Computed values

HSEsol predicts that Mg2ScTaO6 (R3) has a computed smallest direct gap of 6.086 eV.

evGW0@r2SCAN gives Hg2Be3Se3Te2 (Cm) (-2% uniaxial strain along [010]) a computed smallest direct gap of 1.413 eV.

MACE-MPA-0 (machine-learned potential) predicts that cubic Cr3Ge (Pm-3n) (+1% uniaxial strain along [111]) has a volume of 12.1 Å³/atom.

optB86b-vdW gives orthorhombic MnFe3Co2Pt4 (Pmm2) a net moment of 1.67 μB/atom.

MACE-MPA-0 (machine-learned potential) gives orthorhombic Pt3Co7 (Amm2) a lowest optical phonon at the zone centre (negative if imaginary) of 81.56 cm⁻¹.

DFT-HSE06 gives cubic Ag7Al (Fm-3m) a bulk modulus of 95 GPa.

MACE-MPA-0 (machine-learned potential) predicts that orthorhombic ScTaN2O (Fmmm) has a volume of 12.1 Å³/atom.

HSE06+D3 predicts that monoclinic C6H10S2 (P2_1/c) (+1.5% biaxial strain in the (001) plane, other dimensions held) has a computed smallest direct gap of 4.816 eV and a hole mass (harmonic mean over directions) of 1.620 m_e.

MGGAC gives triclinic C26H18Se2 (P-1) (at 4 GPa) (remark: doubtful) a hole mass (harmonic mean over directions) of 2.500 m_e.

HSE06+D3 gives monoclinic C14H24Si2 (C2/m) (at 1 GPa) a longest distance from C to its first shell of neighbours of 1.217 Å and a change in volume of -7.649 %.

PET-MAD-S 1.6 (machine-learned potential) gives Cd3HgSe4 (Pm) (-3.6% biaxial strain in the (100) plane) a volume of 27.9 Å³/atom.

vdW-DF-cx predicts that tetragonal ScHfCoZn (P4mm) (spins ferromagnetic) (remark: doubtful) has a net moment of 0.05 μB/atom.